According to r²SCAN, Mg2Ti3 in P4/nmm has a cell volume per atom of 19.1 Å^3/atom.

According to r2SCAN+U, MoCrF6 in R-3 has a formation energy of -2.92 eV atom⁻¹.

At the HSE06 level, BeMgH4 in Pnma shows a calculated smallest valence-to-conduction band separation at the same k-point of 6.22 eV.

According to r2SCAN+U+rVV10, a delafossite InCuO2(01-12) slab has a valence band maximum below the vacuum level of 5.36 eV.

According to r²SCAN, a w-BN(10-10) slab in P63mc has a valence band maximum below the vacuum level of 6.64 eV.

According to r2SCAN+rVV10, FeBi in P4/nmm has a calculated electronic band gap of 0.00 eV.

At the the relaxation of a second structure type (r2SCAN) level, AuHgTe2 in R-3m (type: chalcopyrite) shows a volume change on transformation to the chalcopyrite structure of 24.3 % and a DFT band gap change on transformation to the chalcopyrite structure of 0.00 eV.

At the r²SCAN level, RhBa3As3 in Cmce shows a cell volume per atom of 31.8 Å^3/atom.

According to r2SCAN+U, Ni2ZnO4 in I41/amd (remark: the magnetic order is undecided) has a largest atomic magnetic moment of 0.99 μ_B, a magnetization of 0.34 T and a magnetic energy difference ΔE = E_other − E_FM (lowest-energy other order) of 2 meV per magnetic atom.

At the r²SCAN level, the (111) surface of SiPN3 in Cc (remark: may be polar) shows a surface energy γ of 2.22 J m-2.

At the r²SCAN level, a Co4MnTiGe2(01-18) slab in R-3m shows a surface energy γ of 2.10 J m-2.

At the r²SCAN level, CuCr2V in P4/nmm shows a crystal density of 7.03 g cm⁻³, a formation energy with respect to competing phases of 59 meV/atom, an atomisation energy per atom of 3.83 eV atom⁻¹ and a N(E_F) of 0.28 per eV per atom.

According to r²SCAN, Sr3V2MoGe3 in Pmm2 has a largest atomic magnetic moment of 1.79 μ_B, a magnetization of 0.01 T, an absolute spin polarisation at the Fermi level of 7 % and a magnetic energy difference ΔE = E_other − E_FM (lowest-energy other order) of -100 meV per magnetic atom.

At the r2SCAN+rVV10 level, SnFeNiMgSe4 in Pmmm shows a crystal density of 5.44 g cm⁻³, a formation energy with respect to competing phases of 105 meV/atom, an atomisation energy per atom of 3.81 eV atom⁻¹ and a N(E_F) of 0.48 per eV per atom.

At the r2SCAN+rVV10 level, MgAuO5N in Pbca (spin-restricted) shows a cell volume per atom of 12.3 Å^3/atom.

At the r2SCAN, with a whole hole level, Al3Mn4Mo3Sc2C6 in P-62m (element: C, hole: whole) shows an absorption cross-section at the first C K-edge peak with a full core hole of 2.880 Mb.

At the r²SCAN level, Ti2ZnTe4 in Cm (remark: the magnetic order is undecided) shows a largest atomic magnetic moment of 0.96 μ_B, a magnetization of 0.12 T, an absolute spin polarisation at the Fermi level of 79 % and a magnetic energy difference ΔE = E_other − E_FM (lowest-energy other order) of 0.0 meV per magnetic atom.

According to r²SCAN, ScAsO4 in I41md has a magnetization M of 0.00 μB per atom.

At the r²SCAN level, Na4WSe4S in P-1 shows a formation energy of -0.96 eV atom⁻¹.

According to r²SCAN, Co3Zr3GeSi2 in P-62m has an incompressibility of 156 GPa.

At the r2SCAN+rVV10 level, InZn2O4 in P-1 shows a cell volume per atom of 12.7 Å^3/atom.

According to r2SCAN+U, Cu3VO5 in C2/m has a crystal density of 4.78 g cm⁻³ and a N(E_F) of 0.191 per eV per atom.

According to r2SCAN+DMFT at 600 K with a fixed double counting, paramagnetic, Fe3Mn3Si2B in P-62m (double counting: fixed, bands: r2scan, kelvin: 600) has a paramagnetic DMFT band gap of 0.0 eV, a long-lived local magnetic moment (DMFT) of 2.24 μ_B and a DMFT instantaneous local magnetic moment of 2.75 μ_B.

According to r²SCAN, Co4B2H in I-42m has a cell volume per atom of 7.7 Å^3/atom.

According to r2SCAN+U+rVV10, TiCO3 in P-3 has a cell volume per atom of 11.7 Å^3/atom.

According to r²SCAN, OsCrO4 in Pnc2 has a largest atomic magnetic moment of 2.25 μ_B and a magnetization of 0.00 T.

According to r2SCAN+rVV10, Cs2HgSnO4 in I-4 has a crystal density of 6.48 g cm⁻³, a formation energy with respect to competing phases of 83 meV/atom and an atomisation energy per atom of 3.55 eV atom⁻¹.

According to r2SCAN+U, Ti2HfO5 in P21/c has a largest atomic magnetic moment of 0.65 μ_B, a magnetization of 0.00 T and a magnetic energy difference ΔE = E_other − E_FM (lowest-energy other order) of -15 meV per magnetic atom.

At the r²SCAN level, Y4MnN5 in C2/m shows a formation energy of -1.68 eV atom⁻¹.

At the r²SCAN level, SrRbSi2NH6F22 in P1 shows an incompressibility of 13 GPa.

At the r2SCAN+rVV10 level, ScHfC2N5 in P1 shows a formation energy of -1.03 eV atom⁻¹.

According to r²SCAN, the (11-21) surface of LaCoNiIr3 in P-6m2 has a WF of 4.29 eV.